According to r²SCAN with semicore states, an In atom (bonded to 6 O at 2.14 to 2.32 Å) in amorphous In-Ga-Zn-O (In:Ga:Zn = 2:1:3) (defect-free, melt-quenched sample 1) (remark: such values missed their lab check, which had only other elements; a learned potential made the glass) has a ¹¹⁵In NQCC (C_Q) of -179 MHz.